According to r2SCAN+rVV10 on rev-vdW-DF2 geometries, an ordered monolayer of the alcohol C12H26O (R-OH → RO* + H*, R = dodecyl, H* on a surface anion) on bare rutile GeO2(110) (2.8 molecules per nm², 1 per cell) (remark: this kind of calculation missed its lab check; sensitive to the slab's thickness; such changes were mostly too negative) has a change in work function on coating (the step in the vacuum level, with no band bending) of -1.62 eV.

According to HSE06-D3(BJ)//r2SCAN+rVV10, the ligand transfer O* + CCl4 → O-CCl3* + Cl*, which hands Cl to a top Ni atom (originally bonded to 5 O) on unpassivated NiO(100) surface (in-plane supercell area: 1.38 nm2) (remark: not checked against measurements; a spin crossing wasn't calculated; its electronic state is in doubt; other bonds change too) has an activation barrier (from the adsorbed state) of 2.42 eV, a transition-state energy (relative to the separated reactants) of 1.68 eV, a reverse barrier of 2.01 eV and an overall barrier (largest rise from any state to a later one) of 2.42 eV.

At the r2SCAN+rVV10 level, the etch step *NH + HBr(g) → Br (held as an anion, near the surface but with no covalent bond to it) + *NH-H (HBr splitting its H-Br bond) on GaN(10-10), with one NH2 on each top Ga and one H on each top N (0.99 nm² cell) (remark: charges from the smooth valence density) shows a total Bader charge of the atoms that came from the gas (with the products adsorbed) of -0.33 e.

According to LAK on r2SCAN geometries, a Ga atom (bonded to 4 O; 3.19 Å from the defect) at an O vacancy with one H 2.8 Å away (charge -1; as H on metal; the missing O was bonded to 3 Ga; the metals nearest to the vacant site are Ga at 1.5 Å, Ga at 1.7 Å, Ga at 2.2 Å, Ga at 3.2 Å and Ga at 3.3 Å) in amorphous indium gallium oxide with an atomic In:Ga ratio of 1:5 (remark: such values missed their lab check; a learned potential made the glass; metals trap two of the electrons, and in HSE06 such forms are almost never as stable as charge +1) has a quadrupole coupling C_Q of ⁷¹Ga of -15.9 MHz.